WS2 on PtSeS | r²SCAN+rVV10 with HSE06 band edges | conduction-band edge of WS₂ above that of PtSeS 0.760 eV
TiNBr/WSSe heterobilayer | r²SCAN+rVV10 with HSE06 band edges (remark: unreliable, as it has next to no gap) | conduction-band edge of TiNBr above that of WSSe -1.68 eV
HfS₂/phosphorene heterobilayer | r²SCAN+rVV10 with HSE06 band edges | conduction-band edge of HfS₂ above that of phosphorene -0.948 eV
MoTe₂/WS₂ heterobilayer | r²SCAN+rVV10 with HSE06 band edges | conduction-band edge of MoTe₂ above that of WS₂ 0.0701 eV
MoTeS on WSi2N4 | r²SCAN+rVV10 with HSE06 band edges | conduction-band edge of MoTeS above that of WSi₂N₄ -1.82 eV
CdPSe3 on PtSSe | r²SCAN+rVV10 with HSE06 band edges | conduction-band edge of CdPSe₃ above that of PtSSe -0.0147 eV
In2Se3-tet/HgI₂ heterobilayer | r²SCAN+rVV10 with HSE06 band edges | conduction-band edge of In₂Se₃-tet above that of HgI₂ -0.103 eV
BiClTe/ZrS₃ heterobilayer | r²SCAN+rVV10 with HSE06 band edges | conduction-band edge of BiClTe above that of ZrS₃ 0.169 eV
PdS₂/WSe₂ heterobilayer | r²SCAN+rVV10 with HSE06 band edges | conduction-band edge of PdS₂ above that of WSe₂ -0.461 eV
In2Se3-tet on GeS | r²SCAN+rVV10 with HSE06 band edges | conduction-band edge of In₂Se₃-tet above that of GeS -0.894 eV
Mo0.25W0.75S2 on WTe2 | r²SCAN+rVV10 with HSE06 band edges | conduction-band edge of Mo₀.₂₅W₀.₇₅S₂ above that of WTe₂ -0.280 eV
MgI2 on WSSe | r²SCAN+rVV10 with HSE06 band edges | conduction-band edge of MgI₂ above that of WSSe 0.801 eV
PtTeSe/Sb₂Te₃ heterobilayer | r²SCAN+rVV10 with HSE06 band edges | conduction-band edge of PtTeSe above that of Sb₂Te₃ 0.0946 eV
ScOBr/In2Se3-oct heterobilayer | r²SCAN+rVV10 with HSE06 band edges | conduction-band edge of ScOBr above that of In₂Se₃-oct 2.15 eV
ZrS₃/WSeS heterobilayer | r²SCAN+rVV10 with HSE06 band edges | conduction-band edge of ZrS₃ above that of WSeS -0.550 eV
In2Se3-oct/SnS₂ heterobilayer | r²SCAN+rVV10 with HSE06 band edges | conduction-band edge of In₂Se₃-oct above that of SnS₂ -0.462 eV
Mg(OH)₂/GeS heterobilayer | r²SCAN+rVV10 with HSE06 band edges | conduction-band edge of Mg(OH)₂ above that of GeS 2.01 eV
MoSeTe/WSeTe heterobilayer | r²SCAN+rVV10 with HSE06 band edges | conduction-band edge of MoSeTe above that of WSeTe -0.196 eV
TiNBr on Mo0.75W0.25S2 | r²SCAN+rVV10 with HSE06 band edges | conduction-band edge of TiNBr above that of Mo₀.₇₅W₀.₂₅S₂ -1.27 eV
HfS2 on Mo0.25W0.75S2 | r²SCAN+rVV10 with HSE06 band edges | conduction-band edge of HfS₂ above that of Mo₀.₂₅W₀.₇₅S₂ -0.931 eV
SnSb2Te4 on WSTe | r²SCAN+rVV10 with HSE06 band edges | conduction-band edge of SnSb₂Te₄ above that of WSTe -1.35 eV
MgCl₂/GeH heterobilayer | r²SCAN+rVV10 with HSE06 band edges | conduction-band edge of MgCl₂ above that of GeH 1.41 eV
HfSeS/HfS₂ heterobilayer | r²SCAN+rVV10 with HSE06 band edges | conduction-band edge of HfSeS above that of HfS₂ 0.145 eV
Sb₂Te₃/HfNBr heterobilayer | r²SCAN+rVV10 with HSE06 band edges | conduction-band edge of Sb₂Te₃ above that of HfNBr -0.419 eV
WSi₂N₄/BiBrTe heterobilayer | r²SCAN+rVV10 with HSE06 band edges | conduction-band edge of WSi₂N₄ above that of BiBrTe 1.51 eV
MoSi₂N₄/W₀.₂₅Mo₀.₇₅S₂ heterobilayer | r²SCAN+rVV10 with HSE06 band edges | conduction-band edge of MoSi2N4 above that of W0.25Mo0.75S2 0.515 eV
HfSSe/MoTeSe heterobilayer | r²SCAN+rVV10 with HSE06 band edges | conduction-band edge of HfSSe above that of MoTeSe -0.585 eV
MoSSe/HfSeS heterobilayer | r²SCAN+rVV10 with HSE06 band edges | conduction-band edge of MoSSe above that of HfSeS 1.06 eV
WS2 on GaTe | r²SCAN+rVV10 with HSE06 band edges | conduction-band edge of WS₂ above that of GaTe -0.270 eV
LaOBr on GaS | r²SCAN+rVV10 with HSE06 band edges | conduction-band edge of LaOBr above that of GaS 1.15 eV
MgI₂/SnS₂ heterobilayer | r²SCAN+rVV10 with HSE06 band edges | conduction-band edge of MgI₂ above that of SnS₂ 2.42 eV
GaS/phosphorene heterobilayer | r²SCAN+rVV10 with HSE06 band edges | conduction-band edge of GaS above that of phosphorene 0.319 eV